Computed values

## YbPt2B (space group P6222)
r²SCAN+SOC results
remark: doubtful: the average over energy may be far from the value at the Fermi level itself, and can even change the other way
electronic density of states near the Fermi level (within about 0.4 eV): 2.742 states/eV per atom

## La$_3$AuAl$_3$Si$_2$ (space group P31m), V$_\text{Al}^{×}$ defect, 27-atom cell, chemical potentials of the pure elements
r2SCAN results
formation energy: 0.58 eV

## WAl5 (space group P6322), As substituting for Al (site 3 of 3), 10% As
PBEsol+SOC results
electronic density of states near the Fermi level (within about 0.4 eV): 0.312 states/eV per atom

## NbIrZn (space group P$\bar{6}$2m), Ga$_\text{Zn}$ defect, 1/9 substitution
r2SCAN results
electronic density of states near the Fermi level (within about 0.4 eV): 0.641 states/eV per atom